At the GGA-PBEsol level, the Cu impurity on the (111) surface of Ir in Fm3̄m (unreconstructed, with the B step (close-packed, with a triangular microfacet), on the vicinal (332) surface with terraces 12.5 Å wide, one Cu per 8.1 Å of step, with Cu in place of a top-layer Ir atom at the step's foot) shows a Δz above the unrelaxed step-edge atoms of -2.16 Å, a signed horizontal distance from the ideal, unrelaxed step edge (downhill positive) of 0.89 Å and a nearest Cu–Ir separation of 2.63 Å. At the HSE06 on r2SCAN geometries level, an In atom (bonded to 6 O; 3.57 Å from the defect) at interstitial H (charge +1; as a hydroxyl; nearest metals Ga at 2.3 Å, Ga at 2.4 Å, Ga at 2.7 Å, Ga at 2.8 Å and In at 2.9 Å) in amorphous ternary oxide containing indium and gallium in a mole ratio of 1 to 1 (remark: such values missed their lab check, which had only other elements; a learned potential made the glass) shows a QCC C_Q for In-115 of 145 MHz.